Computed values

Q: What does rev-vdW-DF2 give for Ca2Pt2SiGe (P21) (remark: doubtful: it includes the strain energy of another functional's geometry)?
A: The energy of mixing from CaPtSi and CaPtGe in the P213 structure is -3.178 meV/atom.